Simulation summary

BGa2In2N5 (I-4m2, No. 119) by LAK => me* 0.17 m_0
LiLuSeTe (P3m1, No. 156) by PBEsol => me* 0.66 m_0
In4GaNAs4 (I-4) by MVS => me* 0.07 m_0
BiI2LaO2 (P4mm, No. 99) by HSE06 => me* 0.27 m_0
CaPb4Se5 (I4/m) by PBEsol => me* 0.21 m_0
Cl6CsInKLu (R3, No. 146) by PBEsol => me* 0.89 m_0
HgMg3STe3 (Amm2, No. 38) by PBEsol => me* 0.10 m_0
Cu2N2C2SO (Pm) by rVV10 => me* 0.92 m_0
InN4PZn2 (I-4, No. 82) by r2SCAN => me* 0.26 m_0
C3HfSi2 (P3m1, No. 156) by PBEsol => me* 1.75 m_0
AlIrLiTa (F-43m, No. 216) by HLE17 (remark: doubtful: the gap is so narrow that the bands may be inverted) => me* 0.25 m_0
AlHf2Ni2Sb (I-42d, No. 122) by PBEsol => me* 0.51 m_0
Au3RbTe2 (P-3m1, No. 164) by r2SCAN => me* 0.71 m_0
I3KRbTl (C2/c, No. 15) by r2SCAN (remark: doubtful) => me* 0.45 m_0
K5NaO2Po (P4/mmm, No. 123) by LDA => me* 0.31 m_0
Al2O4Sr (P2_1/m, No. 11) by HSE06 (remark: doubtful) => me* 1.15 m_0
MgSe2Zn (R-3m, No. 166) by PBEsol+U => me* 0.22 m_0
AuBSe2 (I-42d, No. 122) by PBEsol => me* 0.08 m_0
Li6Br2I3Cl (P1) by r2SCAN => me* 0.40 m_0
Pd3Si3Ti2Zr (P3m1, No. 156) by PBEsol => me* 0.96 m_0
F6GaTa (Fm-3m, No. 225) by HSE06 => me* 2.74 m_0
BrFI2 (C2/m, No. 12) by BEEF-vdW => me* 1.84 m_0
Cd3Te5Zn2 (R3m, No. 160) by r2SCAN => me* 0.10 m_0
H6MnPt (R-3, No. 148) by LDA+U => me* 0.77 m_0
LaLiTe2 (P3m1, No. 156) by r2SCAN => me* 0.88 m_0
Al2SSe2 (C2/m, No. 12) by rMGGAC => me* 0.54 m_0
Tl2AgBiCl6 (Fm-3m) by mBJ => me* 0.48 m_0
CsRb3O4 (C2) by r2SCAN => me* 1.11 m_0
Mg2SSe3 (Pm, No. 6) by r2SCAN+D4 => me* 0.18 m_0
InSSbSe2 (P3m1, No. 156) by HSE06+D3(BJ) => me* 0.15 m_0
Al3GaS2Se4 (Cm, No. 8) by PBEsol+D3(BJ) (remark: doubtful) => me* 0.31 m_0
Be3CdZn3Te7 (R3m) by r2SCAN+D3(BJ)-ATM => me* 0.18 m_0